With vdW-DF-cx, we obtain for MoTe2 (space group P-62c, #190) a mass density of 7.45 g/cm3. When MoTe2 (P63/mmc) is measured, the density is 7.78 g/cm³.